RuIrO4 (I41md), (110) surface, 6.7 Å film / r²SCAN+rVV10 / density of states within about 0.2 eV of the Fermi level: 0.741 states/eV per atom
AuCu2Zn (Pmm2) / HSE06 hybrid DFT / density of states within about 0.2 eV of the Fermi level: 0.241 states/eV per atom / mean Fermi velocity: 11.66 10⁵ m/s